Computed values

Compound	Case	Theory	Remark	Result
reaction RhO(MeCp)* → RhO* + (MeCp)* on Rh(100)	-	r²SCAN+rVV10//rev-vdW-DF2	the same calculation in rev-vdW-DF2 missed its lab check; a bond is so stretched that an adsorbate may be little more than its pieces	intrinsic activation energy of the surface step, from the adsorbed reactant 0.56 eV
the reaction CCCHO* → HCO* + C2* on Ir(100)	-	optB88-vdW//rev-vdW-DF2	the same calculation in rev-vdW-DF2 missed its lab check	intrinsic activation energy of the surface step, from the adsorbed reactant 0.80 eV
elementary step C2H5* → CH3CH* + H* on the Si-terminated (210) surface of HfSi (cell with b < c < a)	-	optB88-vdW//rev-vdW-DF2	the same calculation in rev-vdW-DF2 missed its lab check	intrinsic activation energy of the surface step, from the adsorbed reactant 0.80 eV
SiCl2* → SiCl* + Cl* on the Si-terminated Mo5Si3(110) surface	-	optB88-vdW//rev-vdW-DF2	the same calculation in rev-vdW-DF2 missed its lab check	intrinsic activation energy of the surface step, from the adsorbed reactant 0.80 eV; transition-state energy relative to the gas-phase reactant -1.75 eV
the reaction Ni(CH2CHCH2)(Cp)* → Ni(cyclo[CCHCHCHCH])(CH2CHCH2)* + H* on Al/Ni-terminated NiAl(110) precovered with 10.7 H per nm²	0.94 nm² cell	RPBE//rev-vdW-DF2	the reactant is unbound in this method, so this means little	intrinsic activation energy of the surface step, from the adsorbed reactant 1.52 eV
the reaction Sc(Me-amd)Cp2* → ScCp2* + Me-amd* on Al/Sc-terminated Al3Sc(111) precovered with 6.9 H per nm²	2.03 nm² cell, Me-amd: N,N'-dimethylacetamidinate	RPBE//rev-vdW-DF2	the search may have missed a lower arrangement of the layer; only an estimate, as no saddle converged; further bonds break past the saddle; the reactant is unbound in this method, so this means little	intrinsic activation energy of the surface step, from the adsorbed reactant 1.92 eV
surface reaction NH2_ad → NH_ad + H_ad on Si-terminated WSi2(112) (tetragonal phase) in the presence of 7.2 coadsorbed N per nm²	1.24 nm² cell	optB88-vdW//rev-vdW-DF2	the same calculation in rev-vdW-DF2 missed its lab check on clean surfaces' barriers; the surface itself rearranges	intrinsic activation energy of the surface step, from the adsorbed reactant 1.59 eV; reverse activation barrier from the separately adsorbed products 1.78 eV; difference in gas-referenced transition-state energy between the covered and clean surfaces (covered − clean) -0.28 eV
adsorbed SiH2I2 → adsorbed SiHI2 + adsorbed H on Ni/Si-terminated NiSi(111) bearing 1.3 iPr-amd ligands per nm²	1.54 nm² cell, iPr-amd: N,N'-diisopropylacetamidinate	optB88-vdW//rev-vdW-DF2	the same calculation in rev-vdW-DF2 missed its lab check on clean surfaces' barriers; an adsorbed state may be short-lived	intrinsic activation energy of the surface step, from the adsorbed reactant 0.24 eV